{"formula": "Li2Cu2In8AsP3S8", "sg": "Pm", "xc": "DFT-PBEsol", "energy of mixing ΔE_mix (reference states: LiCuIn4As2S4 and LiCuIn4P2S4, both in space group Pmn21) [meV atom⁻¹]": 1.119}